Computed values

According to rev-vdW-DF2//PBE0-D3(BJ), the gas-phase reaction Al(iPr-amd)Cl2 → AlHCl2 + CH3CH(CH3)NC(CH3)NC(CH3)CH3 (iPr-amd: N,N'-diisopropylacetamidinate) (remark: the same calculation in ωB97M-V missed its lab check on main-group barriers; the saddle lies below the separated products; a bond opens before this saddle, over an unknown barrier) has an activation enthalpy ΔH‡ at 298 K, one step of 161.1 kJ mol⁻¹.
At the r2SCAN-D4//PBE0-D3(BJ) level, the gas-phase reaction V(NHtBu)4 → V(NH2)(NHtBu)3 + Me2C=CH2 (remark: not checked against measurements) shows a ΔH‡_298K for a single step of 265.8 kJ mol⁻¹.
According to CCSD(T)//PBE0-D3(BJ), the gas-phase reaction SiMe2Cl2 + H2O → SiMe2Cl(OH) + HCl (remark: not checked against measurements; the barrier from the reactants' complex may be much higher) has an enthalpy of activation at 298 K (one step, relative to separated reactants) of 71.6 kJ mol⁻¹.
At the ωB97M-V//PBE0-D3(BJ) level, the gas-phase reaction SiH3N(C(CH3)(NCH3))(CH3) → HMe-amd + SiH2 (HMe-amd: N,N'-dimethylacetamidine) (remark: this method missed its lab check on main-group barriers; the saddle lies below the separated products) shows an activation enthalpy ΔH‡ at 298 K, one step of 147.1 kJ mol⁻¹.
According to ωB97M-V//PBE0-D3(BJ), the gas-phase reaction PH2(OMe) → PH + MeOH (remark: not checked against measurements; the products need a change of spin) has a ΔH‡_298K for a single step of 266.4 kJ mol⁻¹, a Gibbs free energy of activation at 298 K and 1 bar (one step) of 264 kJ mol⁻¹, a Gibbs free energy of activation at 500 K and 1 bar (one step) of 263 kJ mol⁻¹ and a Gibbs free energy of activation at 700 K and 1 bar (one step) of 261 kJ mol⁻¹.
According to ωB97M-V//PBE0-D3(BJ), the gas-phase reaction SiH3(NEt2) + HF → SiH3F + HNEt2 (remark: not checked against measurements; the barrier from the reactants' complex may be much higher) has an enthalpy of activation at 298 K (one step, relative to separated reactants) of 3.6 kJ mol⁻¹, a one-step Gibbs free energy barrier at 298 K and 1 bar relative to the separated reactants of 51 kJ mol⁻¹, a one-step Gibbs free energy barrier at 500 K and 1 bar relative to the separated reactants of 84 kJ mol⁻¹ and a one-step Gibbs free energy barrier at 700 K and 1 bar relative to the separated reactants of 116 kJ mol⁻¹.
According to rev-vdW-DF2//PBE0-D3(BJ), the gas-phase reaction CH2CHCHCCCH2 → CH2CHCCCCH + H2 (remark: the same calculation in ωB97M-V missed its lab check on main-group barriers) has an activation enthalpy ΔH‡ at 298 K, one step of 311.6 kJ mol⁻¹.
According to ωB97M(2)//PBE0-D3(BJ), the gas-phase reaction BH3 + H2O → BH2(OH) + H2 (remark: not checked against measurements; the barrier from the reactants' complex may be much higher) has an enthalpy of activation at 298 K (one step, relative to separated reactants) of 38.7 kJ mol⁻¹.
According to PBE0-D3(BJ)//ωB97X-D3(BJ), the abstraction reaction TiF4 + SiH3 → TiF3 + SiH3F in the gas phase (remark: the same calculation in ωB97M-V missed its lab check on activation energies) has a Δ‡H at 298 K (doublet PES, referenced to separated reactants) of 21.1 kJ mol⁻¹.
At the CCSD(T)//PBE0-D3(BJ) level, the gas-phase reaction IrCp(chd) + NH3 → Ir(NH2)(chd) + CpH (chd: 1,3-cyclohexadiene) (remark: not checked against measurements; the saddle lies below the separated products; the barrier from the reactants' complex may be much higher) shows an enthalpy of activation at 298 K (one step, relative to separated reactants) of 165.5 kJ mol⁻¹.
At the r2SCAN-D4//PBE0-D3(BJ) level, the gas-phase reaction Al(tBu)3 + NH3 → Al(tBu)2(NH2) + isobutane (remark: not checked against measurements; the barrier from the reactants' complex may be much higher) shows an enthalpy of activation at 298 K (one step, relative to separated reactants) of -12.6 kJ mol⁻¹.
At the PBE0-D3(BJ)//ωB97X-D3(BJ) level, the gas-phase abstraction Pt(MeCp)(CH3)3 + H → Pt(MeCp)(CH2)(CH3)2 + H2 (remark: the same calculation in ωB97M-V missed its lab check on activation energies) shows a Δ‡H at 298 K (doublet PES, referenced to separated reactants) of 13.5 kJ mol⁻¹.
According to optB88-vdW//PBE0-D3(BJ), the gas-phase reaction AlH3 → AlH + H2 (remark: the same calculation in ωB97M-V missed its lab check on main-group barriers) has an activation enthalpy ΔH‡ at 298 K, one step of 237.0 kJ mol⁻¹.
According to PBE0-D3(BJ), the gas-phase reaction GeH3(tBu) → GeH4 + Me2C=CH2 (remark: not checked against measurements) has a ΔH‡_298K for a single step of 381.0 kJ mol⁻¹ and a ΔS^‡ for one step at 298 K, 1 bar of 3 J/(mol K).
At the RPBE//PBE0-D3(BJ) level, the gas-phase reaction Zn(C2H5)(hfac) → ZnH(hfac) + C2H4 (hfac: hexafluoroacetylacetonate) (remark: the same calculation in ωB97M-V missed its lab check on main-group barriers) shows an activation enthalpy ΔH‡ at 298 K, one step of 194.4 kJ mol⁻¹.
According to r2SCAN-D4//PBE0-D3(BJ), the gas-phase reaction Sn(NEtMe)2 → Sn(NHMe)(NEtMe) + C2H4 (remark: not checked against measurements) has a ΔH‡_298K for a single step of 251.7 kJ mol⁻¹.
According to PBE0-D3(BJ), the gas-phase reaction Lu(OtBu)3 → Lu(OH)(OtBu)2 + Me2C=CH2 (remark: not checked against measurements) has a ΔH‡_298K for a single step of 264.9 kJ mol⁻¹ and a ΔS^‡ for one step at 298 K, 1 bar of -7 J/(mol K).
According to ωB97M-V//ωB97X-D3(BJ), the gas-phase protolysis IrF6 + CH3OH → Ir(CH3O)F5 + HF (remark: this method missed its lab check on activation energies; strong spin-orbit coupling is left out) has an enthalpy change from separated reactants to the quartet-path TS at 298 K of 71.1 kJ mol⁻¹.
At the PBE0-D3(BJ)//ωB97X-D3(BJ) level, the gas-phase abstraction Co(acac)2 + H → Co(CH3C(O)CHC(CH2)O)(acac) + H2 (acac: acetylacetonate) (remark: the same calculation in ωB97M-V missed its lab check on activation energies) shows an activation enthalpy at 298 K (from separated reactants, quintet path) of 14.1 kJ/mol.
At the r2SCAN-D4//PBE0-D3(BJ) level, the gas-phase reaction Si(iBu)F3 → SiHF3 + Me2C=CH2 (remark: not checked against measurements) shows a ΔH‡_298K for a single step of 281.0 kJ mol⁻¹.
At the PBE0-D3(BJ) level, the gas-phase reaction Si(NEt2)4 + H2O → Si(NEt2)3(OH) + HNEt2 (remark: not checked against measurements; the barrier from the reactants' complex may be much higher) shows an enthalpy of activation at 298 K (one step, relative to separated reactants) of 111.2 kJ mol⁻¹ and a ΔS_act at 298 K, 1 bar (one step, reactants at infinite separation) of -166 J/(mol K).
According to CCSD(T)//ωB97X-D3(BJ), the oxidative addition reaction PtCl2(CO)2 + HI → PtHCl2I(CO)2 in the gas phase (remark: the same calculation in ωB97M-V missed its lab check on activation energies; its basis overbinds saddles with such heavy atoms, so the barrier is probably too low) has a singlet TS enthalpy relative to isolated reactants (T = 298 K) of 106.2 kJ mol⁻¹.
According to CCSD(T)//PBE0-D3(BJ), the gas-phase reaction GaH2(nPr) → GaH3 + propene (remark: the same calculation in ωB97M-V missed its lab check) has a ΔH‡_298K for a single step of 122.7 kJ mol⁻¹.
At the r2SCAN-D4//PBE0-D3(BJ) level, the gas-phase reaction AlH2(OiPr) → AlH3 + Me2CO (remark: not checked against measurements; the saddle lies below the separated products) shows a ΔH‡_298K for a single step of 112.1 kJ mol⁻¹.
At the r2SCAN-D4//PBE0-D3(BJ) level, the gas-phase reaction Al(EtCp)Cl2 → AlHCl2 + cyclo[C(CHCH3)CHCHCHCH] (remark: the same calculation in ωB97M-V missed its lab check on main-group barriers; the saddle lies below the separated products; a bond opens before this saddle, over an unknown barrier) shows an activation enthalpy ΔH‡ at 298 K, one step of 169.2 kJ mol⁻¹.
According to r2SCAN-D4//PBE0-D3(BJ), the gas-phase reaction Rh(acac)3 + H2 → RhH(acac)2 + Hacac (acac: acetylacetonato) (remark: not checked against measurements; oxidative addition wasn't searched) has an enthalpy of activation at 298 K (one step, relative to separated reactants) of 160.8 kJ mol⁻¹.
According to ωB97M-V//PBE0-D3(BJ), the gas-phase reaction Ga(NEt2)3 → Ga(NHEt)(NEt2)2 + C2H4 (remark: not checked against measurements) has a ΔH‡_298K for a single step of 268.0 kJ mol⁻¹, a Gibbs free energy of activation at 298 K and 1 bar (one step) of 269 kJ mol⁻¹, a Gibbs free energy of activation at 500 K and 1 bar (one step) of 269 kJ mol⁻¹ and a Gibbs free energy of activation at 700 K and 1 bar (one step) of 269 kJ mol⁻¹.
At the r2SCAN-D4//ωB97X-D3(BJ) level, the gas-phase abstraction Rh(acac)3 + H → Rh(CH3C(O)CHC(CH2)O)(acac)2 + H2 (acac: acetylacetonate) (remark: the same calculation in ωB97M-V missed its lab check on activation energies) shows a Δ‡H at 298 K (doublet PES, referenced to separated reactants) of -3.8 kJ mol⁻¹.
According to ωB97M-V//ωB97X-D3(BJ), gas-phase silyl group transfer between SiH3N(CH3)2 and SiH4 producing CH3N(CH3)SiH2SiH3 and H2 (remark: not checked against measurements) has a singlet TS enthalpy relative to isolated reactants (T = 298 K) of 231.8 kJ mol⁻¹.
According to ωB97M(2)//PBE0-D3(BJ), the gas-phase reaction Ta(NtBu)Et3 → Ta(NtBu)HEt2 + C2H4 (remark: not checked against measurements; the saddle lies below the separated products) has a ΔH‡_298K for a single step of 113.1 kJ mol⁻¹.
At the ωB97M(2)//PBE0-D3(BJ) level, the gas-phase reaction SiCl3(NEt2) → SiHCl3 + EtN=CHMe (remark: not checked against measurements) shows a ΔH‡_298K for a single step of 291.7 kJ mol⁻¹.
According to PBE0-D3(BJ)//ωB97X-D3(BJ), the addition channel of the gas-phase WOCl4 + SiH4 reaction leading to WH(SiH3O)Cl4 (remark: not checked against measurements) has a singlet TS enthalpy relative to isolated reactants (T = 298 K) of 91.2 kJ mol⁻¹.